formula, functional, remark, upper limit of log10 k∞ (k∞ in s⁻¹) at 200 °C, upper limit of log10 k∞ (k∞ in s⁻¹) at 300 °C, upper limit of log10 k∞ (k∞ in s⁻¹) at 400 °C
the gas-phase reaction GaCl(NMe2)2 → GaCl(NMe2) + NMe2, a collision-limit estimate on r²SCAN-D4//PBE0-D3(BJ), not checked against measurements, -10.5, -5.2, -1.5